According to GGA-PBEsol, a neutral vacancy on the silicon sublattice in Sn<sub>2</sub>Ge<sub>5</sub>Si [Cm] (relative to the pure elements, supercell of 32 atoms) (remark: doubtful: it relaxed to a cell whose proportions differ from the given one's by over 8%) has a defect formation enthalpy ΔH<sub>f</sub> of 1.2 eV.
At the HSE06 hybrid DFT level, neutral nitrogen in an interstitial position in CaLa<sub>4</sub>Te<sub>5</sub> [I4/m] (relative to the pure elements, supercell of 30 atoms) (remark: doubtful: it includes the strain energy of another functional's geometry) shows a defect formation enthalpy ΔH<sub>f</sub> of -1.6 eV.